Calculated properties

We ran r2SCAN on Fe3Pd12Al (P4/mmm) and found that its net magnetic moment is 0.84 μB per atom.
We ran r2SCAN+U on LiNiO2 (lithium nickel dioxide) (P21/c, #14) and found that its net magnetic moment is 0.00 μB per atom.
We ran r2SCAN on ZnTi3 (Pm-3m, #221) and found that its net magnetic moment is 0.00 μB per atom.
When PuCrRbO6 (P21, #4) is calculated with r2SCAN+U, the net magnetic moment is 0.00 μB per atom.
We ran r2SCAN on InMgSc2 (Pmmm, #47) and found that its net magnetic moment is 0.00 μB per atom.
When Ca2Mn2O5 (Ima2) is calculated with r2SCAN+U, the net magnetic moment is 0.89 μB per atom.
We ran r2SCAN+rVV10 on Na3La3UTe8 (R-3m) and found that its net magnetic moment is 0.13 μB per atom.
We ran r2SCAN+rVV10 on RuPbCl6 (C2/m, #12) and found that its net magnetic moment is 0.00 μB per atom.
When Ir5CoTa2 (Amm2, #38) is calculated with r2SCAN, the net magnetic moment is 0.00 μB per atom.
When FePdTe4 (P2/m) is calculated with r2SCAN+rVV10, the net magnetic moment is 0.00 μB per atom.
When Mo3V6Ti (P21/m, #11) is calculated with r2SCAN, the net magnetic moment is 0.00 μB per atom.
We ran r2SCAN on CuSbF7 (Imma, #74) and found that its net magnetic moment is 0.00 μB per atom.